First-principles data

1. pyrochlore La2Ce2O7: HSE06 computed Eg (direct) 4.01 eV